Calculated properties

Q: What does PBEsol give for LaZnSi in Imma?
A: The longitudinal speed of sound in a polycrystal is 4.978 km/s, the transverse speed of sound in a polycrystal is 2.881 km/s and the elastic Debye temperature is 341.8 K.

Task: estimate the r2SCAN result for K2Pb2S3 in C2/m.
Answer: mean electron effective mass 0.69 electron masses